compound	case	theory	remark	molecular layer thickness, taken as the vertical distance from the uncoated surface's top atom to the layer's top atom, H not counted [Å]
Al(111) (clean surface)	ordered monolayer of the carboxylic acid C3H6O2 (R-COOH → RCOO* + ½ H2, R = ethyl), 3.63 molecules per nm², 1 per cell	rev-vdW-DF2	this kind of calculation missed its lab check	4.8
bare Ir(111)	ordered monolayer of the sulfonic acid C18H38O3S (R-SO3H → RSO3* + ½ H2, R = octadecyl), 4.49 molecules per nm², 2 per cell	rev-vdW-DF2	this kind of calculation missed its lab check	20.8
clean rutile TiO2 (110) surface	ordered monolayer of the phosphonic acid C18H39O3P (R-PO(OH)2 → RPO3H* + H*, R = octadecyl, H* on a surface anion), 3.49 molecules per nm², 2 per cell	rev-vdW-DF2	this kind of calculation missed its lab check; sensitive to the slab's thickness; protons moved, so the layer isn't quite the equation's product	16.2
hydroxylated wurtzite ZnO(0001), with 5.6 bridging OH per nm²	ordered monolayer of the aminosilane C16H37NSi (O-H* + R-SiMe2(NMe2) → O-SiMe2R* + HNMe2, R = dodecyl), 2.77 molecules per nm², 1 per cell	rev-vdW-DF2	this kind of calculation missed its lab check; the polar slab has an unscreened field	10.9
bare m-HfO2(-111) surface	ordered monolayer of the phosphonic acid C6H2F5O3P (R-PO(OH)2 → RPO3H* + H*, R = pentafluorophenyl, H* on a surface anion), 3.44 molecules per nm², 3 per cell	rev-vdW-DF2	this kind of calculation missed its lab check	7.1
bare RuAl(110) surface	ordered monolayer of the phosphonic acid C4H11O3P (R-PO(OH)2 → RPO3* + H2, R = butyl), 3.19 molecules per nm², 2 per cell	rev-vdW-DF2	this kind of calculation missed its lab check; r2SCAN+rVV10's magnetism here may be an artefact; the molecules pull a cation off the surface, and may etch it	7.2
bare RuO2(110) surface	ordered monolayer of the alcohol C12H26O (R-OH → RO* + H*, R = dodecyl, H* on a surface anion), 2.55 molecules per nm², 1 per cell	rev-vdW-DF2	this kind of calculation missed its lab check; r2SCAN+rVV10's magnetism here may be an artefact; without spin, though the layer may be magnetic	7.5
bare AlN(10-10) surface	ordered monolayer of the carboxylic acid C12H24O3 (R-COOH → RCOO* + H*, R = 11-hydroxyundecyl, H* on a surface anion), 4.32 molecules per nm², 2 per cell	rev-vdW-DF2	this kind of calculation missed its lab check	13.9